Within LDA on r2SCAN+rVV10 geometries, the 180° domain wall on (100) in polar orthorhombic (Pca21) ZrO2 (with the tetragonal pattern reversed and the polar layers in register, strained across the polar axis by 0% along a and -3% along b) (remark: not checked against measurements) is found to have a wall energy of 154.3 mJ/m² and a barrier for the whole wall to move one step (with oxygen crossing the cation plane) of 44.7 mJ/m².

Within HSE06 (partly with r2SCAN force constants) + T-matrix and Boltzmann transport, a Zn_Ga center in zinc blende GaAs (1×10²⁰ cm⁻³ of defects in the -1 charge state, neglecting phonon-carrier scattering) (remark: the same calculation in r2SCAN missed its lab check on dopants that give free carriers; the defect's scattering is probably a little low; the change in the bonds probably reaches beyond the atoms calculated) is found to have a mean phonon-defect scattering rate (0.5 THz) of 0.0037 ns⁻¹, a mean phonon-defect scattering rate (1 THz) of 0.068 ns⁻¹, a mean phonon-defect scattering rate (1.5 THz) of 0.59 ns⁻¹, a mean phonon-defect scattering rate (2 THz) of 6.4 ns⁻¹, a mean phonon-defect scattering rate (3 THz) of 12 ns⁻¹ and a mean phonon-defect scattering rate (4 THz) of 0.75 ns⁻¹.